Simulation summary

We ran PBEsol+SOC on Cd₂Eu in Imma and found that its magnetic moment per atom is 2.31 Bohr magnetons per atom. We ran DFT-PBEsol on FeMn₂Nb in P4/mmm and found that its magnetic moment per atom is 0.97 Bohr magnetons per atom. When Zn₃NiGd₂ in Pmm2 (+1.5% uniaxial deformation along [010]) is calculated with DFT-r2SCAN, the magnetic moment per atom is 2.47 Bohr magnetons per atom. When CoAuNa₂O₄ in Pm is calculated with LMBJ, the magnetic moment per atom is 0.00 Bohr magnetons per atom. We ran TASK on VWSTe₃ in P3m1 (using the WMoSTe₃ cell parameters) and found that its magnetic moment per atom is 0.17 Bohr magnetons per atom. We ran DFT-r2SCAN on Al₂AgCo₆ in Fmmm and found that its magnetic moment per atom is 1.04 Bohr magnetons per atom. When Mn2HfWO8 in Cmmm is calculated with MS-PBEl, the magnetic moment per atom is 0.67 Bohr magnetons per atom. When Ni₂Cd₂MgO₅ in Cm is calculated with HISS, the magnetic moment per atom is 0.20 Bohr magnetons per atom.